Simulation summary

When lanthanum antimonide (P4/mmm) is calculated with vdW-DF (remark: doubtful: it includes the strain energy of another functional's geometry), the energy relative to the Pm-3m structure is -10.48 meV/atom.
We ran PET-OMat-S (machine-learned potential) on PbHfS3 (R-3c) and found that its energy relative to the Pm-3m structure is -138.3 meV/atom.